First-principles data

monoclinic VTaC (#8) / PBEsol / elastic Debye temperature 506.1 K
Sn2SiGe3 (Cm) / PET-MAD-S 1.6 (machine-learned potential) / elastic Debye temperature 278.6 K
monoclinic SnY2Se4 (#12) / LDA / elastic Debye temperature 226.5 K
hexagonal CdCaOTe (#186) / PBEsol / elastic Debye temperature 242.2 K
orthorhombic In2PSb (#31) / PET-OMAD-S (machine-learned potential) / elastic Debye temperature 217.2 K
orthorhombic InGa2Sc2N5 (#71) / PBEsol / elastic Debye temperature 660.5 K
trigonal YSbO2S (#156) / PBEsol / elastic Debye temperature 406.3 K
tetragonal InAg2BSe4 (#82) / PBEsol / elastic Debye temperature 193.7 K
monoclinic Al2GaInSbAs3 (#8) / MACE-MPA-0 (machine-learned potential) / elastic Debye temperature 258.8 K
orthorhombic AlIn4P5 (#44) / PET-MAD-S 1.6 (machine-learned potential) / elastic Debye temperature 316.0 K
orthorhombic PdCs2Br3Cl (#38) / LC-ωPBE / elastic Debye temperature 116.6 K
Al5P2As2Sb (I-4m2) / r2SCAN / elastic Debye temperature 420.7 K
BaAlGaO4 (P1) / HSE06 / elastic Debye temperature 392.2 K
Li2AlInSe4 (I-4) / PBEsol / elastic Debye temperature 222.4 K
MgCdO2 (I-42d) / SevenNet-0 (machine-learned potential) / elastic Debye temperature 350.1 K
Ga3AlSb3As (Cm) / PET-OMAD-S (machine-learned potential) / elastic Debye temperature 263.0 K
trigonal Ag2CaTe2 (#164) / r2SCAN / elastic Debye temperature 178.2 K
orthorhombic Nb2Hf (#65) / PBEsol / elastic Debye temperature 261.4 K
monoclinic WSrCd2O6 (#12) / HSE06 / elastic Debye temperature 314.5 K
monoclinic In3AlSbAs3 (#6) / PBEsol / elastic Debye temperature 239.7 K
rhombohedral Ga2AgLa (#166) / HSE06 / elastic Debye temperature 269.3 K
monoclinic Au2Rb4HCl (#10) / PET-OMat-S (machine-learned potential) / elastic Debye temperature 115.2 K
hexagonal AlGaLa (#187) / HSE06 / elastic Debye temperature 366.9 K
monoclinic Ti3NbSi2Ge2 (#6) / PBEsol / elastic Debye temperature 496.6 K
orthorhombic Ga3In2AsP4 (#44) / PET-OMat-S (machine-learned potential) / elastic Debye temperature 333.1 K
orthorhombic W2TaZrSi2 (#42) / HSE06 / elastic Debye temperature 398.4 K
HfSnO4 (Pmn21) / r2SCAN / elastic Debye temperature 484.2 K
TlAu2Sb (R-3m) / PBEsol / elastic Debye temperature 111.3 K
ZrTaPd10 (C2/m) / PBEsol / elastic Debye temperature 350.6 K
tetragonal AlInHgTe4 (#82) / optB88-vdW / elastic Debye temperature 168.4 K
monoclinic AgCuFr2S3O (#8) / HISS / elastic Debye temperature 99.42 K
tetragonal AuRbSe2 (#127) / PBEsol / elastic Debye temperature 144.9 K